Task: estimate the r2SCAN result for In4ZnAs4S (R3m).
Answer: D_calc 5.285 g cm⁻³, average nearest-neighbor distance 2.553 Å, unit-cell parameter a 4.250 Å, c lattice constant 51.60 Å and mean As-site bond distance (CN = 4) 2.608 Å

Q: What does r2SCAN give for SnGe2Si5 (Pmm2) (-3.6% biaxial strain in the (100) plane) (remark: without LO-TO splitting)?
A: The top zone-centre optical mode is 504 cm^-1.

Task: estimate the r2SCAN+SOC result for Sc3In (P63/mmc) (on the lattice of Ti3In).
Answer: density of states within about 0.2 eV of the Fermi energy 1.554 states/eV per atom

Q: What does r2SCAN give for scheelite-type YVO4 (I41/a) (+2% uniaxial strain along [001], other dimensions held)?
A: The E(ε) − E(0) is 3.141 meV atom⁻¹ and the uniaxial normal stress (compression negative) is 4.135 GPa.

Q: What does r2SCAN give for V4C3O (Cmmm)?
A: The electron-phonon coupling constant λ is 0.593 and the mean free path of electrons at 300 K is 3.680 nm.

Task: estimate the HSE06 result for NiIr5 (P4/mmm).
Answer: lowest zone-centre optic mode frequency (negative when imaginary) 82.52 cm^-1

Q: What does HSE06 give for TaNb5S6 (P-31m)?
A: The density of states within about 0.4 eV of the Fermi energy is 0.492 states/eV per atom.

Task: estimate the SCAN0 result for CdBeGeSO3 (P1).
Answer: calculated band-gap energy 4.4 eV

Task: estimate the PET-MAD-S 1.6+D3(BJ) (machine-learned potential) result for RbZn2AlS4 (I-42m).
Answer: lowest zone-centre optic mode frequency (negative when imaginary) 68.51 cm^-1

Q: What does PBEsol give for GaPSSe3 (P1)?
A: The polycrystalline transverse sound velocity is 1.882 km s⁻¹ and the Debye temperature (elastic) is 213.4 K.

Q: What does PBEsol give for GaInMg4P2N8 (Pm)?
A: The atomic volume is 11 Å³/atom.

Q: What does WC give for manganese trifluoride (R-3c) (in the CoF3 lattice)?
A: The largest local magnetic moment (spin contribution) is 3.651 μB.
When unstrained MnF3 (monoclinic, C2/c) is measured, the ordered moment is 4 μB (for Mn, neutron diffraction).

Q: What does PBEsol+DMFT give for VTe2 (P-3m1) (+3.6% shear strain between [1-100] and [0001])?
A: The largest paramagnetic-state d-shell local moment at long times is 1.238 μB, the largest instantaneous d-shell magnetic moment is 2.212 μB and the quasiparticle mass enhancement is 2.237.

Q: What does r2SCAN give for Sn3GeC2 (I-4m2)?
A: The unit-cell parameter a is 3.817 Å, the c lattice constant is 16.26 Å, the D_calc is 6.347 g cm⁻³, the average nearest-neighbor distance is 2.298 Å, the average nearest-neighbor distance around Ge (CN = 2) is 2.540 Å and the average nearest-neighbor distance around Sn (CN = 2) is 2.255 Å.

Q: What does r2SCAN give for NaK2AsBr2Cl4 (I4/mmm) (remark: without LO-TO splitting)?
A: The top zone-centre optical mode is 279 cm^-1.

Q: What does r2SCAN+SOC give for Cu4Pd3Ir (P4/mmm)?
A: The atomic volume is 13 Å³/atom.